MgO [#225], As_{Mg} center, electrically neutral, paramagnetic with 1 unpaired e⁻ by HSE06 hybrid DFT -> separation between the arsenic atom and each of its 4 nearest oxygen atoms 2.16 Å, force constant k of the As–O stretch (4 nearest O atoms) 1.0 eV/Å², As–O distance (5th to 6th nearest O atoms) 2.35 Å, bond-stretching force constant k between As and its 5th through 6th closest O atoms 3.7 eV/Å²